DFT results

amorphous HfO2 with 6.7 OH per nm², B atom (bonded to 3 Cl, and to O of the surface) of intact adsorbed BCl3, coverage 0.84 per nm²; HSE06 ΔSCF on r²SCAN+rVV10 geometries (remark: not checked against measurements; one small patch, and a learned potential made the glass; a bond of the surface opens); B 1s CLS relative to B coordinated to 3 Cl in an isolated BCl3 molecule -2.60 eV
OH-terminated amorphous SiO2 (4.1 OH nm⁻²), (tert-butyl)phosphine adsorbed, 1.45 nm² supercell; transition-state theory on HSE06-D3(BJ)//r²SCAN+rVV10 (remark: not checked against measurements; one patch of a glass that a learned potential made; the slab has a lower form); Arrhenius activation energy Ea,des for desorption of the intact molecule, T = 250 °C 0.86 eV; decadic logarithm of the molecular desorption rate constant in s⁻¹ at 150 °C 6.4; decadic logarithm of the molecular desorption rate constant in s⁻¹ at 250 °C 8.4; decadic logarithm of the molecular desorption rate constant in s⁻¹ at 350 °C 9.7; decadic logarithm of the molecular desorption rate constant in s⁻¹ at 450 °C 10.6
an O vacancy in amorphous In-Ga-Zn oxide (In:Ga:Zn = 1:2:1), 171-atom sample no. 2, Fermi level at the conduction band minimum, against ½O2; DD-PBE0 (remark: a learned potential made the glass; not checked against measurements; corrected for the glass's own relaxation); minimum formation energy among the sites for charge +2 3.05 eV
oxygen adatom layer on (010)-oriented ScSi with Sc/Si surface termination (axes chosen so that c < a < b), surface cell area 1.16 nm²; optB88-vdW//rev-vdW-DF2 (remark: not checked against measurements; the surface itself rearranges; lies above a mixture of thinner and denser layers in rev-vdW-DF2; the program warned about an electronic state); E_f per adsorbate at 2.6 nm⁻² (average, referenced to O2(g)) -4.26 eV; E_f per adsorbate at 9.5 nm⁻² (average, referenced to O2(g)) -4.34 eV; E_f per adsorbate at 12.0 nm⁻² (average, referenced to O2(g)) -4.42 eV
bare C54-TiSi2(001), C atom (in C4H10Ga; bonded to 2 H, C and Ga, and to Ti of the surface) of reacted GaEt3 (split into C4H10Ga (on Si and Ti) and C2H5 (on Si and Ti)), coverage 0.64 per nm²; PBEsol ΔSCF on r²SCAN+rVV10 geometries (remark: not checked against measurements; the thin slab distorts; the surface is metastable, as it has a lower form; other products may be lower); core-level C 1s binding-energy shift (relative to C bonded to 2 H, C and Ga in gaseous GaEt3, after adding the adsorbate-free surface's work function) -1.10 eV
H on S's site in free-standing monolayer 2H-MoS2; HSE06 (remark: such sites, shapes and spins missed their lab check); total spin magnetization for charge state -1 2 μ_B; nearest-neighbour H–Mo distance in charge state -1 2.02 Å; net atomic charge of H from Bader analysis, charge state -1 -0.38 e
TaF4 adsorbed on Si-terminated TaSi2(10-12); detailed balance with unit sticking on RPBE//rev-vdW-DF2 (remark: the same calculation in rev-vdW-DF2 missed its lab check on binding energies); log10 of the desorption rate constant in s⁻¹ at 200 °C 2.4; log10 of the desorption rate constant in s⁻¹ at 300 °C 5.0; log10 of the desorption rate constant in s⁻¹ at 400 °C 6.8
bare Ru(0001), reaction Ru(tmm)(CO)3 → Ru(tmm)(CO)2* + CO* (Ru(tmm)(CO)3 = tricarbonyl(trimethylenemethane)ruthenium) at a full inhibitor layer of benzaldehyde (bound by benzaldehyde → C7H5O* + ½ H2; 2.5 per nm²), 1.57 nm² cell, gas at 10 Pa; transition-state theory on r²SCAN+rVV10 (remark: not checked against measurements; a spectator ligand has slipped on or left its metal; from a constrained structure, not a true saddle; other bonds change too; the inhibitors move aside, over an unknown barrier; the product can fall back, so it assumes a further step that takes 1 s; the top may be a constrained point on the way into the layer; with estimated vibrations); log10 of the net turnover frequency in s⁻¹ at 150 °C, neglecting competing reactions -21.2; log10 of the net turnover frequency in s⁻¹ at 250 °C, neglecting competing reactions -17.4; log10 of the net turnover frequency in s⁻¹ at 350 °C, neglecting competing reactions -16.4
a-InGaZnO4 (cooling rate 3 K/ps), Ga atom (bonded to 4 O; 3.86 Å from the defect) at an O vacancy (charge 0; the missing O was bonded to 2 In and 1 Zn; nearest metals Zn at 1.6 Å, In at 1.9 Å, In at 1.9 Å, Ga at 3.3 Å and Zn at 3.6 Å); LAK on r²SCAN geometries (remark: such values missed their lab check; a learned potential made the glass); NQCC C_Q for Ga-71 11.8 MHz
wurtzite-structure Al0.83Sc0.17N with 12.5% of its cation sites occupied by In, zero stress, single Al34Sc8In6N48 SQS, monodomain state; PBEsol (remark: not checked against measurements); elastic stiffness C11 304 GPa; elastic stiffness C12 137 GPa; elastic stiffness C13 119 GPa; elastic stiffness C33 260 GPa; elastic stiffness C44 88 GPa
c-CCHCHCHCHCH/Ir(111); r²SCAN+rVV10//rev-vdW-DF2 (remark: the same calculation in rev-vdW-DF2 missed its lab check); formation energy referenced to gas-phase CH4 and H2 5.63 eV
W [Im-3m], Co on W's site; PBEsol on r²SCAN geometries (remark: not checked against measurements); heat of solution of Co from bulk cobalt 1.12 eV
gas-phase dissociation MgH(tBu) → MgH + tBu; CCSD(T)//ωB97X-D3(BJ) (remark: not checked against measurements); D_0 2.13 eV
tetragonal (P42/nmc) ZrO2 with S on 6.25% of the anion sites, stress-free, Zr32O60S4 cell; r2SCAN (remark: the same calculation in r2SCAN+rVV10 missed its lab check; the tetragonal cell is distorted, and is tetragonal only on average); mean static relative permittivity at constant strain 34.7; lowest principal clamped static permittivity ε^S 20.9; middle principal static relative permittivity at fixed strain 37.4; largest principal static εr at constant strain 45.9
ZrTi2Ni9 [R-3m], r²SCAN geometry; LAK; a-axis ρ₀λ figure of merit in the constant-mean-free-path approximation 75.8 ×10⁻¹⁶ Ω m²; ρ₀λ product along c (constant mean free path approximation) 34.3 ×10⁻¹⁶ Ω m²; resistivity-mean free path product ρλ in the constant-λ approximation (from the orientationally averaged conductivity) 54.0 ×10⁻¹⁶ Ω m²
ceria (CeO2), Ti incorporated on the Ce sublattice (TiCe); HSE06 (remark: this method missed its lab check on levels); ZPL (e⁻ capture at q = +3) 2.45 eV; reorganization energy for electron capture by the q = +3 defect 1.06 eV; mean energy of the phonons coupled to electron capture by a center of charge +3 92 meV; Huang–Rhys factor S (lower bound, electron capture, q = +3) 11.4; classical nonradiative multiphonon (NMP) barrier for electron capture in charge state +3 0.46 eV; peak emission energy Eem for electron capture at charge +3 (if radiative) 1.39 eV
intermediate in the aqueous cleavage of the Si-O bond of Si(CH3)(OH)2-OSiH3 (a cluster model of a low-k organosilicate) by water (helped by ethylenediamine), 3 further explicit waters, etchant at 1 mol/L, associative path; at this point: adduct; B3LYP-D4/C-PCM; Si-O bond distance (bond to the leaving group) 1.797 Å
amorphous 5:1:3 indium-gallium-zinc oxide, Zn atom (bonded to 4 O at 1.91 to 2.31 Å), defect-free, melt-quenched sample 4; LAK on r²SCAN geometries (remark: such values missed their lab check; a learned potential made the glass); nuclear quadrupole coupling constant C_Q of ⁶⁷Zn 35.8 MHz
(21-30) 180° domain wall in wurtzite ZnS, IDB*-type boundary kinked every 2½ cells, advancing by displacement of its kinks; HSE06 on r²SCAN+rVV10 geometries (remark: not checked against measurements); domain wall energy per unit area 157.2 mJ/m²; Peierls energy barrier for one-step translation of the whole domain wall 83.7 mJ/m²
bare Cu(111), inhibitor layer of bis(dimethylamino)dimethylsilane (bound by SiMe2(NMe2)2 → SiC6H17N2* + ½ H2), 1.48 nm² cell; RPBE//r²SCAN+rVV10 (remark: r2SCAN+rVV10 missed its lab check on layers' densities and losses; the full layer is unfavourable at 200 °C and 100 Pa; this layer may not form); full-layer coverage, until sites run out or further molecules gain over 0.5 eV less than the first 2.7 molecules per nm²
1T-HfS2, Al at an interstitial site (Al_i); r²SCAN+rVV10 with HSE06 band edges (remark: a further charge may be stable; a lower state may be missing); maximum stable charge state, q_max 3 e; lowest thermodynamically stable charge state 0.00 e
the gas-phase dissociative ionization e⁻ + LaCl2I → LaCl2⁺ + I + 2 e⁻; CCSD(T)//ωB97X-D3(BJ) (remark: not checked against measurements; includes a large, rough spin-orbit shift); thermodynamic energy threshold E_thr at 0 K 9.75 eV
cubic BAs [F-43m], W on B's site; r²SCAN with HSE06 band edges (remark: a further charge may be stable; a charge may not be stable); lowest thermodynamically stable charge state -2 e
Al(N(CH$_{3}$)$_{2}$)3Cl adsorbed on a (100)-oriented, aluminum-terminated RuAl substrate; rev-vdW-DF2; adsorbate net charge from Bader charge analysis -1.25 e; work function change upon adsorption at one adsorbate per 1.61 nm² -0.05 eV; ω_max of the adsorbate (harmonic) 3044 cm^-1